| Formula | Symmetry | observed | Functional | Formation energy per atom [eV atom⁻¹] |
|---|---|---|---|---|
| Ta4AlC3 | P63/mmc | - | HSE06 | -0.70 |
| tetragonal zinc phosphide | - | formation enthalpy -39.5 kcal/mol (tetragonal, 298 K, from red phosphorus) | r2SCAN+rVV10 | -0.26 |
| δ-molybdenum mononitride | No. 186 | MoN (phase not stated): formation enthalpy -17 kcal/mol | SCAN | -0.49 |
| C15 TaV2 | No. 227 | - | revPBE+D3 | -0.09 |